Calculated properties

GaIn3AlN5 (Imm2) by mTASK → m_e* 0.12 m0
KCO₂H (Cmcm) by AM05 → m_e* 2.17 m0
ordered In₀.₄Ga₀.₆P (Cm), ε_[010] = -2.4%, uniaxial by DFT (r2SCAN) → m_e* 0.11 m0
rhodochrosite (MnCO₃) (R3̄c), under uniaxial strain of +2% in the [0001] direction, other dimensions fixed by DFT-PBEsol → m_e* 1.52 m0
ordered Ba₀.₅Sr₀.₅Bi₂O₆ (C2/m), +1.6% equibiaxial strain in (001) by DFT (r2SCAN) → m_e* 0.44 m0
Cu₂CdSiSe₃Te (Cm) by MS2 → m_e* 0.10 m0
C5H4N2O3Te2 (P-1) by r2SCAN+D4 (remark: doubtful) → m_e* 2.25 m0
ZrMo₂O₈ (P3̄m1), ε_[11̄00] = +2%, uniaxial by GLLB-SC → m_e* 1.08 m0
InAl₂P₂Sb (Cm) by vdW-DF-cx (remark: doubtful) → m_e* 0.35 m0
SrPbSn₂O₆ (I4̄2m), -1.5% equibiaxial strain in (100) by DFT (r2SCAN) → m_e* 0.39 m0
CsSrCO₃F (P6̄m2), -3% (112̄0) biaxial strain, out-of-plane dimension fixed by hybrid DFT (HSE06) → m_e* 0.52 m0
InGa6N7 (R3) by hybrid DFT (HSE06) → m_e* 0.17 m0
Cs₂TaOI₅ (I4mm) by DFT (LDA) → m_e* 0.57 m0
Ca₃CdNb₂O₉ (P3̄m1) by hybrid DFT (HSE06) → m_e* 0.73 m0
HgCd3S4 (R3m) by AM05 → m_e* 0.09 m0
C₄H₁₁NO₂S (Pmn2₁) by rVV10 → m_e* 0.98 m0